DFT results

Task: estimate the HSE06 result for the cobalt interstitial in alpha-aluminum(III) oxide in R3̄c (lowest-energy configuration for each charge state) (remark: not checked against measurements).
Answer: relaxation volume of the defect with charge +1, electron chemical potential at the VBM 10.2 Å^3 and relaxation volume (charge state +1, electron reservoir at the CBM) 18.4 Å^3

Q: What does r2SCAN-D4//ωB97X-D3(BJ) give for the gas-phase dissociative ionization e⁻ + Si(NHtBu)2 → Si(NHtBu)⁺ + NHtBu + 2 e⁻ (remark: not checked against measurements)?
A: The thermochemical threshold Eth(0 K) is 10.08 eV.

Q: What does RPBE on rescaled rev-vdW-DF2 geometries give for Si_Al in NiAl(110) (top surface layer, Al/Ni-terminated) (remark: the same calculation in rev-vdW-DF2 missed its lab check on pure metals)?
A: The Si_Al defect formation energy with chemical potentials from solid Si and solid Al is 0.12 eV and the E_segr from a like site at 4.2 Å depth to this site (negative if exothermic) is -0.27 eV.

Task: estimate the r2SCAN-D4//ωB97X-D3(BJ) result for the reactant complex of the gas-phase abstraction Pt(MeCp)(CH3)3 + Cl → Pt(cyclo[C(CH2)CHCHCHCH])(CH3)3 + HCl (doublet spin state) (remark: not checked against measurements).
Answer: relative enthalpy ΔH at 298 K (isolated reactants taken as zero) -148.0 kJ mol⁻¹

Q: What does HSE06 on r2SCAN geometries give for a Ga atom (neighbours O at 1.80, 1.82, 1.87 and 1.91 Å; nearest metal Ga at 3.20 Å; 4.25 Å from the defect) at an O vacancy (charge +1; the missing O was bonded to 2 Ga and 1 Zn; nearest metals Zn at 1.9 Å, Ga at 1.9 Å, Ga at 2.5 Å, Ga at 3.1 Å and Ga at 3.2 Å) in amorphous GaZnO_x (Ga/Zn = 2/1) (remark: a learned potential made the glass; this form is never the stable one in HSE06)?
A: The s-projected atomic spin population (PAW sphere) is 0.003 electrons, the p component of the local spin magnetization in the PAW sphere is 0.004 electrons and the on-site d spin population (PAW sphere) is 0.001 electrons.

Task: estimate the DLPNO-CCSD(T)/CBS//B3LYP-D4 plus ωB97M-V/SMD solvation result for Si-N bond breaking by acid hydrolysis (H₃O⁺ in water, Si3N4 cluster model Si(NH₂)₃-NH₂) (1 M etchant, 3 more waters treated explicitly, associative channel, distinct from the lowest-lying path found) (remark: this method missed its lab check; ωB97M-V's Si-N barriers are far below those from measured etch rates).
Answer: Gibbs free energy barrier at 25 °C (largest rise from the reactants or any preceding minimum) 43.3 kJ mol⁻¹

Q: What does rev-vdW-DF2 give for the band of the Si-O stretch of OH bonded to Si (mixed with the motion of the slab's own bonds; the higher in wavenumber of 2 such; one mode per cell) at the reacting site before the step O-H* + SiH2I2 → O-SiH2I* + HI on amorphous SiO₂ with a surface OH density of 4.1 nm⁻² (1.5 nm² surface cell) (remark: such values missed their lab check in r2SCAN+rVV10; one small patch, and a learned potential made the glass)?
A: The harmonic vibrational frequency is 933 1/cm.

Task: estimate the harmonic transition-state theory on optB88-vdW//rev-vdW-DF2 result for CH₂C(ads) → CH₂(ads) + C(ads) on Ru(101̄5) (remark: the same calculation in rev-vdW-DF2 missed its lab check on barriers).
Answer: base-10 logarithm of the forward reaction rate constant in s⁻¹ at 200 °C -0.1, base-10 logarithm of the forward reaction rate constant in s⁻¹ at 300 °C 2.2, base-10 logarithm of the forward reaction rate constant in s⁻¹ at 400 °C 3.9 and log10 of the reverse rate coefficient in s⁻¹ per surface site at 300 °C, for unit coverages of the reacting species 4.6

Q: What does r2SCAN with half a core hole give for an O atom (neighbours In at 2.14 Å (which has 5 O), In at 2.14 Å (5 O), In at 2.15 Å (5 O), In at 2.23 Å (5 O)) in amorphous-phase In₂O₃ (quenched, defect-free, sample ID 4, 1 eV broadening applied, energy calibrant: measured ZnO peak) (remark: not checked against measurements; a learned potential made the glass)?
A: The X-ray absorption cross-section σ at O K-edge peak 1 of 2 is 1.10 Mb and the oxygen K-edge photoabsorption cross section at peak 2 of 2 is 1.13 Mb.

Q: What does LDA on r2SCAN geometries give for shear displacement of 1/2[11̄0] across the (111) slip plane in cadmium(II) telluride in F4̄3m (shuffle-type slip, interplanar direction compressed by 3%, energy counted with the work against the fixed normal stress) (remark: not checked against measurements)?
A: The γus (normal relaxation only) is 460 mJ/m².

Task: estimate the HSE06 on r2SCAN geometries result for an H atom (of a hydroxyl; nearest O at 0.967 and 2.58 Å; its O has Zn at 1.99 Å (which has 4 O), Zn at 2.03 Å (4 O), Zn at 2.09 Å (4 O)) at interstitial H (charge +1; as a hydroxyl; nearest metals Zn at 2.5 Å, Zn at 2.5 Å, Zn at 2.5 Å, Ga at 3.2 Å and Ga at 3.2 Å) in amorphous mixed oxide of indium, gallium and zinc in the atomic proportions 1:2:1 (remark: such values missed their lab check, which had only other elements; a learned potential made the glass).
Answer: ²H C_Q 0.301 MHz and EFG asymmetry parameter η 0.01

Q: What does detailed balance with unit sticking on rev-vdW-DF2 give for Rh(acac)(CO)2 adsorbed on Al/Rh-terminated RhAl(110) (acac: acetylacetonate) (remark: this method missed its lab check on binding energies)?
A: The log10 k_des(200 °C) in s⁻¹ is -9.3, the log10 k_des(300 °C) in s⁻¹ is -4.2 and the log10 k_des(400 °C) in s⁻¹ is -0.6.

Task: estimate the PBEsol (partly with r2SCAN force constants) + T-matrix and Boltzmann transport result for a vacancy on Al's site in wurtzite AlN in P63mc (charge -3, no free-carrier scattering, 1e20 defects/cm³, averaged over directions) (remark: the same calculation in r2SCAN missed its lab check on dopants that give free carriers; the defect's scattering is probably a little low; a lower structure may have been missed; this charge state may not be the stable one; rough, as a distortion around the defect is nearly unstable).
Answer: lattice thermal conductivity κL at 300 K for a boundary mean free path of 20 nm 24.5 W/mK, lattice thermal conductivity κL at 300 K for a boundary mean free path of 100 nm 46.6 W/mK and lattice thermal conductivity κL at 300 K for a boundary mean free path of 1000 nm 76.4 W/mK

Task: estimate the r2SCAN ΔSCF on r2SCAN+rVV10 geometries result for a Ti atom (bonded to 4 Cl, and to O of the surface) of intact adsorbed TiCl4 on hydroxylated monoclinic HfO2(-111), with 2.3 terminal OH and 2.3 bridging OH per nm² (coverage 0.76 per nm²) (remark: not checked against measurements; a bond of the surface opens; less sure for a transition metal in a compound).
Answer: initial-state term of ΔEB(Ti 2p3/2) relative to Ti attached to 4 Cl in TiCl₄ gas -0.42 eV

Q: What does rev-vdW-DF2 give for subsurface interstitial S under the Al/Sc-terminated Al3Sc(111) surface (1.1 S atoms/nm², most stable site up to 2.15 Å deep) (remark: this method missed its lab check on pure metals; metastable, as a structure with a displaced host atom lies over 1 eV lower)?
A: The S incorporation energy referenced to gaseous H₂S minus H₂ (negative means exothermic) is 0.16 eV and the relative energy (on-surface sulfur taken as zero) is 2.40 eV.

Q: What does PBEsol give for polar orthorhombic (Pca21) HfO2 with Gd on 6.25% of the cation sites and compensating vacancies on 1.56% of the O sites ((111) film at +2% biaxial strain, one quasi-random Hf30Gd2O63 cell, single domain, axis 1 the long one and 3 along the polarization as counted from fluorite) (remark: not checked against measurements)?
A: The effective d33 of a film clamped by its substrate, along the film normal is -0.05 pm/V.